RbKBrI in P4/mmm, neutral I vacancy, 32-atom cell; PBEsol; net spin moment of the cell: 1.001 μB; largest spin moment on one atom: 0.009 μB
MnP2SnSe4S2, nanosheet; r2SCAN; ionization potential: 5.17 eV